[r²SCAN+rVV10] sodium metavanadate(10-11) surface (R-3): IP = 6.34 eV